Computed values

- C diffusion along the coherent interface of Ir(111) with Ru(0001), matched at 1:1 surface cells, rotated by 0°, Ru strained by 0.5% and 0.5%: r2SCAN (remark: this method missed its lab check; an idealized interface) migration barrier of the interstitial C (along [-101]) 1.29 eV, migration barrier of the interstitial C (along [1-21]) 1.29 eV
- C diffusion in Ir (bulk): RPBE (remark: the same calculation in r2SCAN missed its lab check) migration barrier of the interstitial C 1.49 eV
- C diffusion along the Σ7 (321)[-111] symmetric tilt grain boundary in fcc Cu: RPBE (remark: the same calculation in r2SCAN missed its lab check) migration barrier of the interstitial C (along [-111]) 0.63 eV, migration barrier of the interstitial C (along [1-45]) 0.63 eV
- diffusion of C along the coincidence interface between Ir(111) and Ti-terminated TiN(111), matched at 16:13 surface cells, rotated by 13.9°, TiN strained by 0.8% and 0.8%: PBEsol (remark: the same calculation in r2SCAN missed its lab check; an idealized interface) migration barrier of the interstitial C (along [-101]) 2.71 eV, migration barrier of the interstitial C (along [1-21]) 2.71 eV
- bulk diffusion of carbon in bcc tantalum: PBEsol (remark: the same calculation in r2SCAN missed its lab check) migration barrier of the interstitial C 1.61 eV